Calculated properties

Compound	Space group	Case	Theory	Remark	Result	experiment
HF-induced splitting of Si(NH2)3-NHCH3 (SiCN model cluster) at its Si–N bond under aqueous conditions	-	3 added explicit waters, c(etchant) = 1 mol/L, along the associative path	ωB97M-V/SMD//B3LYP-D4	this method missed its lab check	G(reactant complex) − G(separated reactants) at 25 °C -13.1 kJ mol⁻¹; free energy of the Si–F bond-forming transition state TS1 relative to the isolated reactants at 25 °C 0.4 kJ mol⁻¹; ΔG(INT) vs. separated reactants (adduct, 25 °C) -53.7 kJ mol⁻¹; ΔG_TS2 relative to the free reactants (Si-N breaking, T = 25 °C) -30.9 kJ mol⁻¹; Gibbs energy ΔG of the post-reactive complex relative to the reactants at infinite separation (25 °C) -97.9 kJ mol⁻¹	-
Ni(PF3)4 adsorbed on Ni/Si-terminated NiSi(111)	-	-	optB88-vdW//rev-vdW-DF2	the same calculation in rev-vdW-DF2 missed its lab check on binding energies	adsorption free energy in the harmonic approximation at 200 °C and 10 Pa 0.64 eV; adsorption free energy in the harmonic approximation at 300 °C and 10 Pa 0.91 eV; adsorption free energy in the harmonic approximation at 400 °C and 10 Pa 1.18 eV	-
methylated amorphous SiO2 with 2.8 Si-CH3/nm² and 1.4 OH/nm² (model of SiOCH)	-	RuO4 adsorbed on a full inhibitor layer of butylphosphonic acid (bound by BuPO3H2 + OH* → PC4H10O3* + H2O; 0.7 per nm²), 1.45 nm² supercell, gas pressure 10 Pa	transition-state theory on r²SCAN+rVV10	not checked against measurements; one patch of a glass that a learned potential made; the slab may have a lower form; with estimated vibrations	log10 of the equilibrium fractional coverage by the intact molecule at 250 °C, ignoring reactions -8.1	-
amorphous phase of In-Ga-Zn-O with 2:1:3 cation stoichiometry	-	In atom (neighbours O at 2.08, 2.12, 2.19, 2.29 and 2.40 Å; nearest metal Zn at 3.35 Å; 4.86 Å from the defect) at an O vacancy (charge +1; the missing O was bonded to 1 Ga and 3 Zn; nearest metals Ga at 1.8 Å, Zn at 1.9 Å, Zn at 2.4 Å, Zn at 2.4 Å and Zn at 3.3 Å)	r2SCAN meta-GGA	a learned potential made the glass; it may ionize in a larger cell; this form is never the stable one in HSE06	s-orbital spin population in the atom's PAW sphere 0.003 electrons; p-orbital spin population in the atom's PAW sphere 0.002 electrons; d-projected spin population within the atomic PAW sphere 0.001 electrons	-
SiHMe3 adsorbed on bare TiN(100)	-	associative (non-dissociative) adsorption at 0.86 nm⁻²	rev-vdW-DF2	-	shortest interfacial H-Ti bond, adsorbate H to substrate Ti 2.08 angstrom	-
sapphire (Al2O3)	-	Mg replacing Al, charge -1, atom: Al with 6 O at 1.89 to 1.93 Å, 2.7 Å from the defect	HSE06 ΔSCF on r²SCAN geometries	such values missed their lab check, which had only other elements	change in aluminum 2p binding energy from its perfect-crystal value -0.57 eV	-
indium gallium oxide (amorphous, 1 In per 2 Ga)	-	O atom (bonded to 1 In and 2 Ga; 3.25 Å from the defect) at interstitial H (charge -1; as a hydroxyl; nearest metals In at 2.6 Å, In at 2.7 Å, Ga at 2.9 Å, Ga at 3.0 Å and Ga at 3.2 Å)	r2SCAN meta-GGA	not checked against measurements; a learned potential made the glass; metals trap two of the electrons, and in HSE06 such forms are almost never as stable as charge +1; includes a lasting rearrangement of the glass; without the cell's charged background, about 0.2 eV higher per unit of positive charge; with the core hole its sign may differ	initial-state chemical shift of the O 1s binding energy from its mean in the defect-free film -0.13 eV; initial-state O 1s core-level binding energy shift relative to the same atom in the defect-free structure 0.53 eV	-
indium zinc oxide (amorphous, 1 In per 3 Zn)	-	O atom (bonded to 2 In and 2 Zn; 3.16 Å from the defect) at an O vacancy holding one H (charge +1; as H on metal; the missing O was bonded to 1 In and 3 Zn; nearest metals Zn at 1.9 Å, Zn at 1.9 Å, Zn at 2.5 Å, In at 2.7 Å and In at 3.3 Å)	r2SCAN meta-GGA	such values missed their lab check; a learned potential made the glass; the structure isn't a minimum in HSE06; the sign means little, as η is near 1	¹⁷O C_Q 1.66 MHz; EFG asymmetry parameter η 0.98	-
Co_2 on fully CH3-terminated Si(111) (one CH3 on each top Si atom)	-	most stable structure located, not reacted with the substrate	HSE06+D3(BJ)//r²SCAN+rVV10	the same calculation in r2SCAN+rVV10 missed its lab check; an atom lies within the surface; may include a change of the surface itself; a much lower form may have been missed; the flat form isn't level	energy gain per atom on clustering of isolated adatoms (positive if clustering is favorable) 0.34 eV; energy required to detach a single atom from the cluster onto the bare surface as an isolated adatom 0.68 eV	-
fluorine-passivated β-Ga2O3(010) with 11.6 fluorine atoms per nm²	-	ligand transfer F* + TiCl4 → Cl* + TiFCl3, which hands Cl to a top Ga atom (originally bonded to 3 F and 2 O; already with 1 Cl in place of as many F), 1.37 nm² supercell	transition-state theory on RPBE//r²SCAN+rVV10	r2SCAN+rVV10 missed its lab check on barriers; a higher saddle may lie on the way; a lower path may exist; the surface is metastable, as it has a lower form	log10 of the pseudo-first-order rate constant in s⁻¹ per free site, from the gas at 1 Torr and 150 °C -16.6; log10 of the pseudo-first-order rate constant in s⁻¹ per free site, from the gas at 1 Torr and 250 °C -13.5; log10 of the pseudo-first-order rate constant in s⁻¹ per free site, from the gas at 1 Torr and 350 °C -11.4	-
H/Si0.5Ge0.5(100)-(2×1) (two H per dimer, one on each atom)	-	reaction Ge-H* + SiH2Cl2 → Ge-Cl* + SiH3Cl, surface cell area 1.22 nm²	ωB97M-V//r²SCAN+rVV10 with a CCSD(T) cluster correction	not checked against measurements; one random arrangement of the alloy	ΔE_rxn (separated reactants → adsorbed products) -0.10 eV; overall reaction energy, separated reactants to separated products 0.20 eV; E_des of the gaseous product 0.30 eV	-
amorphous InGaZnO4 (cooled at 3 K/ps)	-	O atom (bonded to 1 In, 2 Ga and 1 Zn at 1.83 to 2.28 Å), defect-free, quenched sample 5	r²SCAN with semicore states	such values missed their lab check; a learned potential made the glass	¹⁷O C_Q -3.92 MHz	-
gaseous WF2Cl2	-	name: dichlorodifluorotungsten	B2GP-PLYP-D3(BJ)//ωB97X-D3(BJ)	not checked against measurements	first vertical ionization energy 8.50 eV; adiabatic ionization energy 8.11 eV; EA_adiab 2.53 eV; VDE of the anion 2.91 eV	-
a free-standing (110) film of 8 cation layers cut from cubic (fluorite, Fm-3m) CeO2	-	with 2 × (O replaced by NH) on each face per 42 Å² cell	r²SCAN on r²SCAN+rVV10 geometries	not checked against measurements	E_surf (mean of both faces, relative to the crystal and free NH3 and H2O at 0 K) 2.2 J/m²; energy relative to the bulk cubic (fluorite, Fm-3m) phase and free NH3 and H2O at 0 K 725.4 meV per cation; surface functionalization energy per O replaced by NH (from the bare film, reactant NH3, byproduct H2O, negative if downhill) 1.319 eV	-
Ti_W–V_Se complex in free-standing monolayer 2H-WSe2	-	-	r²SCAN+rVV10	such values missed their lab check	(−/2−) defect level above the top of the valence band 1.45 eV; (−/2−) defect level below the bottom of the conduction band 0.25 eV; defect level ε(-1/-2) with respect to the vacuum level -3.90 eV	-
tetragonal (P42/nmc) HfO2 with Si on 6.25% of the cation sites and uncompensated vacancies on 3.12% of the O sites	-	stress-free, one quasi-random Hf30Si2O62 cell	DFT-LDA	not checked against measurements	shortest edge length of the pseudo-cubic unit cell 4.972 angstrom; intermediate axis length of the pseudocubic unit cell 4.990 angstrom; length of the longest pseudocubic cell edge 5.110 angstrom	-
perovskite BaTiO3 with 1 Ge for Ti in 8 formula units	-	stress-free, space group R3m, pseudocubic axes a ≤ b ≤ c	DFT (PBEsol)	the same calculation in r2SCAN+rVV10 missed its lab check; the cell is polar, so this may be a frozen ferroelectric's response	wavenumber of the soft transverse optical phonon polarised along a 167 cm⁻¹; wavenumber of the soft transverse optical phonon polarised along b 167 cm⁻¹; polar soft-mode frequency ω_SM along c 167 cm⁻¹; ratio of the soft-mode dielectric strength to the ionic permittivity along a 0.32; fraction of the b-axis ionic permittivity due to the soft mode 0.32; Δε_soft/ε_ion along c 0.32	-
GaN	-	Fe replacing Ga, global-minimum configuration found for each charge state	HSEsol	not checked against measurements	(0/−) defect level above the top of the valence band 2.80 eV; ∂(ε(0/-1) − E_VBM)/∂P 12 meV/GPa; pressure coefficient of the energy separation from the (0/-1) level up to the CBM 25 meV/GPa	GaN (P63mc): defect level below the conduction band = 0.5 eV (for Fe, acceptor-like trap, approximate)
the reaction MoCp(CO)2* → Mo(CO)2* + (Cp)* on Mo(111)	-	-	rev-vdW-DF2	this method missed its lab check; DFT didn't follow the whole path	activation energy from the adsorbed reactant 1.31 eV	-
InP	F-43m, #216	slip by 1/2[1-10] on the (111) plane, shuffle set, 3% tensile strain normal to the slip plane, including work against the constant normal stress	r2SCAN meta-GGA	not checked against measurements	unstable stacking-fault energy, relaxed only along the normal 1017 mJ/m²; fraction of the full slip at which the generalized stacking fault energy peaks, relaxed only along the normal 0.5; τ_max (relaxed only along the normal) 8.08 GPa	-
pair of neutral Xe and Re atoms in vacuum	-	spin treatment: unrestricted, state: lowest found	scalar-relativistic ωB97M-V	unlike r2SCAN's	net number of unpaired spins at a separation of 1.2 Å 1; net number of unpaired spins at a separation of 1.4 Å 1	-
pair of neutral Ar and Cd atoms in vacuum	-	lowest-energy state found, classical scattering from the repulsive branch, Cd incident on Ar at rest, as a function of laboratory energy	scalar-relativistic r²SCAN	not checked against measurements	nuclear contribution to the stopping cross section at 381 eV 626 eV Å²; nuclear contribution to the stopping cross section at 1144 eV 1110 eV Å²; nuclear contribution to the stopping cross section at 3814 eV 1980 eV Å²	-
gaseous Ni(acac)	-	name: (acetylacetonato)nickel	ωB97M-V//ωB97X-D3(BJ)	-	Ni 4s contribution to the orbital occupied by the extra electron at the optimized anion geometry 61 %; residual weight of the relaxed anion's extra-electron orbital after projecting out the occupied free-atom shells 31 %; rms radius of the anion orbital holding the extra electron after geometry relaxation 2.5 angstrom	-
hydrogen-terminated Ge(111) surface	-	reaction SiHSiH3(g) + H* → SiH2(SiH3)* (insertion in a surface bond) at a surface Ge atom, 1.25 nm² supercell	ωB97M-V//r²SCAN+rVV10 with a CCSD(T) cluster correction	not checked against measurements; a structure isn't fully relaxed	reaction energy with the separated reactants as the zero of energy, to the product -3.02 eV	-
amorphous phase of In-Ga-Zn-O with 5:1:6 cation stoichiometry	-	O atom (of a hydroxyl; neighbours Zn at 2.09 Å (which has 4 O), In at 2.32 Å (6 O), In at 2.39 Å (5 O); H at 0.968 Å; 0.97 Å from the defect) at interstitial H (charge +1; as a hydroxyl; nearest metals Zn at 2.6 Å, In at 2.7 Å, In at 2.7 Å, In at 2.9 Å and Zn at 2.9 Å)	r²SCAN with half a core hole	such values missed their lab check; a learned potential made the glass	O K-edge absorption onset shift relative to the same atom without the defect 2.38 eV; O K-edge absorption centroid shift relative to the same atom without the defect 1.39 eV	-
wurtzite AlN with Zn on 8.33% of the cation sites and V on 4.17% of the cation sites	-	stress-free, one quasi-random Al42Zn4V2N48 cell, single domain	DFT (PBEsol)	not checked against measurements	elastic stiffness C11 354 GPa; elastic stiffness C12 134 GPa; elastic stiffness C13 110 GPa; elastic stiffness C33 331 GPa; elastic stiffness C44 101 GPa	-
hydroxylated monoclinic HfO2 (-111) facet with 2.3 terminal OH and 2.3 μ-OH groups per nm²	-	surface O atom (bonded to 3 Hf, and to Hf of the adsorbate; 1.3 Å below the adsorbate-free surface's top heavy atom) beside reacted HfCl4 (split into Cl3Hf (on Hf and O) and Cl (on Hf)), θ = 0.76 nm⁻²	r²SCAN on r²SCAN+rVV10 geometries	other products may be lower	ground-state partial charge on O from Bader analysis -1.36 e; final-state partial charge on O from Bader analysis, including the charge of the core hole -0.83 e	-
dissociation of gaseous SiCl3I⁺ into SiCl2I and Cl⁺	-	-	ωB97M-V//ωB97X-D3(BJ)	not checked against measurements	energy of dissociation at 0 K 7.88 eV	-
Pd_i in amorphous W2N	-	largest interstitial voids as initial sites, relaxed, arithmetic mean over sites	RPBE on r²SCAN geometries	the same calculation in r2SCAN missed its lab check; a learned potential made the glass; single hops understate the barrier to diffusion	lowest hopping barrier (single jump) 1.66 eV; dissolution energy at the saddle point of the lowest-barrier hop, relative to bulk Pd 2.11 eV	-
dissociation of adsorbed Al(CH3CH(CH2)CH3)(acac) into adsorbed Al(CH3CH(CH2)CH3) and adsorbed acac on the Al/Co-terminated CoAl(110) surface	-	acac: acetylacetonate	rev-vdW-DF2	this method puts whole depositions too far uphill; the program warned about an electronic state	reaction energy with each species adsorbed separately 0.56 eV	-
Al substituting for one Si atom at a depth of 0.5 Å in Si/Ti-terminated C54-TiSi2(131)	-	a < b < c setting	BEEF-vdW on rescaled rev-vdW-DF2 geometries	the same calculation in rev-vdW-DF2 missed its lab check on pure metals	E_sub (Al replacing Si, solid Al and Si as references) 0.08 eV; E_seg (vs. equivalent site 4.6 Å deep, negative when this site is preferred) -0.32 eV	-
ZnO (hexagonal, P63mc) with 6.25% B occupancy on the Zn site (2.6×10²¹ cm⁻³)	-	periodically doped with neutral impurities, r2SCAN cell parameters from before doping, excluding SOC	HSE06 on r²SCAN geometries	not checked against measurements	VBM shift upon doping, with host-core alignment -0.064 eV; valence-band-edge spectral weight after doping 72 %; projection of the VBM state onto B 0.0 %; E_C(doped) − E_C(undoped) with the host cores aligned -0.488 eV; unfolded spectral weight of the conduction band minimum 89 %; B-projected weight of the conduction-band edge 2.9 %	-